## radium molybdenum fluoride (RaMoF6) in R-3m, No. 166
PBEsol results
total magnetic moment per atom: 0.25 μB/atom

## Cu3Na3NiO6Zn2 in P31m, No. 157
r2SCAN results
total magnetic moment per atom: 0.13 μB/atom

## MnN2Se2 in P-3m1, No. 164, under biaxial strain of -1.5% in the (0001) plane
PBEsol results
total magnetic moment per atom: 0.57 μB/atom

## Ag3VSe4 in Imm2
HSE06 results
total magnetic moment per atom: 0.08 μB/atom

## AsCrS4 in C2/m, No. 12, C2 before optimization
CAM-B3LYP results
total magnetic moment per atom: 0.50 μB/atom

## tetragonal copper nitroprusside (C5CuFeN6O), under biaxial strain of +0.8% in the (110) plane
MS1 results
total magnetic moment per atom: 0.07 μB/atom

## intermetallic Co4Ag3 in R-3m, No. 166, lattice parameters set to Co4Cu3 values
r2SCAN results
total magnetic moment per atom: 0.97 μB/atom

## ILaNiO6 in P312, No. 149
r2SCAN+rVV10 results
total magnetic moment per atom: 0.22 μB/atom

## MnIr3Ga4 in Im-3m
LDA results
remark: not the ground state
total magnetic moment per atom: 0.13 μB/atom

## hafnium chromium nitride (HfCr2N) in Amm2, No. 38
PBEsol results
total magnetic moment per atom: 0.12 μB/atom

## intermetallic Zn4CoIr7 in C2, No. 5
WC results
total magnetic moment per atom: 0.18 μB/atom

## NiNa2Mn2O6 in R3, on the lattice of NiAg2Mn2O6
TM results
total magnetic moment per atom: 0.18 μB/atom

## manganese selenide (MnSe) in P-3m1, No. 164, under biaxial strain of -1% in the (0001) plane
rev-vdW-DF2 results
total magnetic moment per atom: 0.00 μB/atom

## intermetallic TiMnAg6 in P4/mmm, No. 123
BEEF-vdW results
total magnetic moment per atom: 0.84 μB/atom

## intermetallic Mn2Fe3Ni5 in P4/mmm, No. 123
vdW-DF-cx results
total magnetic moment per atom: 1.27 μB/atom

## Ni6ZnSn in P-6m2
v2-sregTM results
total magnetic moment per atom: 0.18 μB/atom

## barium hafnium manganese oxide (Ba3HfMn2O9) in P3m1, No. 156
rSCAN results
total magnetic moment per atom: 0.00 μB/atom

## intermetallic TaMnIr2 in Pmmm, No. 47
PBEsol results
remark: not the ground state
total magnetic moment per atom: 0.00 μB/atom

## intermetallic Ti3Au5 in P4/mmm, No. 123
PBEsol results
remark: doubtful: the run may have ended in a false, metastable or unconverged electronic or spin state
total magnetic moment per atom: 0.00 μB/atom

## tetragonal BiFeO3, +3% uniaxial strain parallel to [100]
rev-vdW-DF2 results
total magnetic moment per atom: 0.00 μB/atom
expt.: BiFeO3 (perovskite): saturation moment per atom 0.01 μB (in a saturating field, 5 K, weak ferromagnetism of canted antiferromagnet, epitaxial film, SQUID magnetometry)

## CoMnO6Sb2 in C2/c, No. 15
PBE+U results
total magnetic moment per atom: 0.60 μB/atom

## intermetallic HfFePd6 in P4/mmm, No. 123, under biaxial strain of -1.6% in the (001) plane
r2SCAN+rVV10 results
total magnetic moment per atom: 0.56 μB/atom

## intermetallic IrPt12Ga3 in P4/mmm, No. 123
r2SCAN results
remark: doubtful: a missing or small moment may come from starting with too little spin, or none
total magnetic moment per atom: 0.00 μB/atom

## intermetallic Fe3Pt2Pd in P4/mmm, No. 123, spin spiral, turn angle 120°
WC results
total magnetic moment per atom: 0.00 μB/atom